According to r²SCAN, ZrCo (space group Cmcm) has a magnetization M of 0.00 μB per atom.
At the r²SCAN level, IrCo3Y2P4 (space group P-4m2) shows a magnetization M of 0.00 μB per atom.
According to r²SCAN, NbRb3F7 (space group Cm) has a magnetization M of 0.09 μB per atom.
At the r²SCAN level, Sr2Ru5B4 (space group Fmmm) shows a magnetization M of 0.00 μB per atom.